DFT results

clean Si(111)-2×2 with adatoms, band of the Si-H stretch of SiH3 bonded to Si (one mode per cell) at the reacting site after the step Si2H6(g) → Si2H5* + H* (at an adatom and the nearest rest atom (bare Si and bare Si)), 1.5 nm² cell | rev-vdW-DF2 (remark: not checked against measurements; the product may have lower forms) | infrared band strength per cell for out-of-plane polarisation: 12 km/mol
(0001) surface of β-Si3N4 bearing 6.0 NH2 and 6.0 NH per square nanometer, band of the C-H stretch of CH3 bonded to N (the lower in wavenumber of 2 such; 2 modes per cell) at the reacting site after the step N-H* + SiMe3(NMe2) → N-SiMe2(NMe2)* + CH4, lateral cell size 1.5 nm² | DFT (PBEsol) (remark: not checked against measurements; the product may have lower forms) | infrared band strength per cell for out-of-plane polarisation: 110 km/mol
amorphous SiO2 with a surface OH density of 4.1 nm⁻², band of the Si-Cl stretch of Cl bonded to Si (mixed with the skeletal bend at SiH bonded to Cl and two O; one mode per cell) at the reacting site after the step O-SiHCl2* + H2O → O-SiHCl(OH)* + HCl (earlier: SiHCl3 binds at O-H and loses Cl as HCl), lateral cell size 1.5 nm² | DFT (PBEsol) (remark: not checked against measurements; one small patch, and a learned potential made the glass; the product may have lower forms; less sure, as it couples to atoms that were held) | infrared band strength per cell for out-of-plane polarisation: 0.2 km/mol